Computed values

Task: estimate the r²SCAN result for rhombohedral Eu1 O6 Rh1 Sr3 (R-3c, No. 167) (for T = 600 K).
Answer: frequency below which heat is carried in 100 nm grains (50%) 74 cm-1 and frequency below which heat is carried in 100 nm grains (90%) 202 cm-1

Q: What does r²SCAN+rVV10 give for monoclinic Ag1 Au1 S2 (C2/m, No. 12) (for T = 600 K)?
A: The frequency below which heat is carried in 100 nm grains (50%) is 71 cm-1 and the frequency below which heat is carried in 100 nm grains (90%) is 249 cm-1.